Calculations on TlAu₃Cs₂ (space group Pmma, No. 51) with r2SCAN yield a thallium 6p occupation number per atom of 2.1 and a centroid of the occupied Tl 6p PDOS (EF = 0) of -1.98 eV.

Calculations on Zn₃Mn₂Ti₄C₃ (space group C2/c, No. 15) with r2SCAN yield a titanium 3d occupation number per atom of 2.9, a centroid of the occupied Ti 3d PDOS (EF = 0) of -2.35 eV, a manganese 3d occupation number per atom of 5.7, a centroid of the occupied Mn 3d PDOS (EF = 0) of -2.63 eV, a zinc 3d occupation number per atom of 10 and a centroid of the occupied Zn 3d PDOS (EF = 0) of -7.08 eV.

With r2SCAN+U, we obtain for TiS₂O₆ (space group P2₁/c, No. 14) a titanium 3d occupation number per atom of 1.9, a barycentre of the filled part of the Ti 3d band referenced to the valence band edge Ev of -4.40 eV, a sulfur 3p occupation number per atom of 2.0, a barycentre of the filled part of the S 3p band referenced to the valence band edge Ev of -5.36 eV, an oxygen 2p occupation number per atom of 4.8 and a barycentre of the filled part of the O 2p band referenced to the valence band edge Ev of -3.79 eV.

With r2SCAN+rVV10, we obtain for Rb2TcI4Br2 (space group I4/mmm) a rubidium 4p occupation number per atom of 6.0, a barycentre of the filled part of the Rb 4p band referenced to the valence band edge Ev of -10.26 eV, a technetium 4d occupation number per atom of 5.5, a barycentre of the filled part of the Tc 4d band referenced to the valence band edge Ev of -3.02 eV, an iodine 5p occupation number per atom of 5.4 and a barycentre of the filled part of the I 5p band referenced to the valence band edge Ev of -1.72 eV.